ωB97M-V//ωB97X-D3(BJ) gives the gas-phase dissociation In(allyl)Me⁺ → In(allyl) + CH3⁺ (remark: not checked against measurements; a structure keeps a stray imaginary mode) a 0 K dissociation energy of 4.71 eV.
ωB97M-V//ωB97X-D3(BJ) gives the gas-phase dissociation InH2(NEt2)⁻ → InH2 + NEt2⁻ (remark: not checked against measurements) a 0 K dissociation energy of 2.44 eV.
ωB97M-V//ωB97X-D3(BJ) gives the gas-phase dissociation PtCp(OH)⁺ → PtCp⁺ + OH (remark: not checked against measurements; a ground state's spin is unsure) a 0 K dissociation energy of 3.43 eV.
ωB97M-V//ωB97X-D3(BJ) gives the gas-phase dissociation FeBr(CO)3⁻ → Fe(CO)3⁻ + Br (remark: not checked against measurements; a ground state's spin is unsure) a 0 K dissociation energy of 4.24 eV.